[G0W0@ωB97X-D3(BJ)//ωB97X-D3(BJ)] gaseous AlH(nBu), name: butylhydridoaluminium (remark: not checked against measurements): binding energy of occupied level 1, counted from the highest, with levels of like energy grouped = 7.3 eV, binding energy of occupied level 2, counted from the highest, with levels of like energy grouped = 9.7 eV, binding energy of occupied level 3, counted from the highest, with levels of like energy grouped = 10.1 eV, binding energy of occupied level 4, counted from the highest, with levels of like energy grouped = 11.9 eV, binding energy of occupied level 5, counted from the highest, with levels of like energy grouped = 11.9 eV, binding energy of occupied level 6, counted from the highest, with levels of like energy grouped = 12.0 eV
[G0W0@ωB97X-D3(BJ)//ωB97X-D3(BJ)] gaseous Re(OH)4, name: tetrahydroxorhenium (remark: not checked against measurements): binding energy of occupied level 1, counted from the highest, with levels of like energy grouped = 8.4 eV, binding energy of occupied level 2, counted from the highest, with levels of like energy grouped = 8.7 eV, binding energy of occupied level 3, counted from the highest, with levels of like energy grouped = 9.0 eV, binding energy of occupied level 4, counted from the highest, with levels of like energy grouped = 11.7 eV, binding energy of occupied level 5, counted from the highest, with levels of like energy grouped = 12.3 eV, binding energy of occupied level 6, counted from the highest, with levels of like energy grouped = 12.5 eV
[G0W0@ωB97X-D3(BJ)//ωB97X-D3(BJ)] gaseous Y(EtCp)3, name: tris(ethylcyclopentadienyl)yttrium (remark: not checked against measurements): binding energy of occupied level 1, counted from the highest, with levels of like energy grouped = 7.0 eV, binding energy of occupied level 2, counted from the highest, with levels of like energy grouped = 8.2 eV, binding energy of occupied level 3, counted from the highest, with levels of like energy grouped = 8.7 eV, binding energy of occupied level 4, counted from the highest, with levels of like energy grouped = 11.9 eV, binding energy of occupied level 5, counted from the highest, with levels of like energy grouped = 12.1 eV, binding energy of occupied level 6, counted from the highest, with levels of like energy grouped = 12.7 eV
[G0W0@ωB97X-D3(BJ)//ωB97X-D3(BJ)] gaseous LaCl2(OtBu), name: (tert-butoxo)dichlorolanthanum (remark: not checked against measurements): binding energy of occupied level 1, counted from the highest, with levels of like energy grouped = 10.2 eV, binding energy of occupied level 2, counted from the highest, with levels of like energy grouped = 11.0 eV, binding energy of occupied level 3, counted from the highest, with levels of like energy grouped = 11.2 eV, binding energy of occupied level 4, counted from the highest, with levels of like energy grouped = 11.5 eV, binding energy of occupied level 5, counted from the highest, with levels of like energy grouped = 11.7 eV, binding energy of occupied level 6, counted from the highest, with levels of like energy grouped = 12.7 eV